Computed values

When orthorhombic Ti₅NbRu₆(001) (space group Immm) (6.5 Å film) is calculated with HSE06, the E_vac − E_F is 4.58 eV.